{"compound": "bare Cu(111)", "system": "surface Cu atom (bonded to 9 Cu, and to Pt of the adsorbate; 0.1 Å above the adsorbate-free surface's top heavy atom; one of 3 alike) beside the adsorbed product of the step Pt(MeCp)Me3 → Pt(MeCp)Me2* + Me*, coverage 1.14 per nm²", "method": "RPBE ΔSCF on r2SCAN+rVV10 geometries", "remark": "its lab check passed, but had no case like this; the product may have lower forms", "Cu 2p3/2 core-level binding energy (CLBE, Fermi-level reference, aligned to one measured peak) [eV]": 932.50, "copper 2p3/2 core-electron binding energy shift (ΔCEBE) from the same level in the substrate [eV]": -0.31}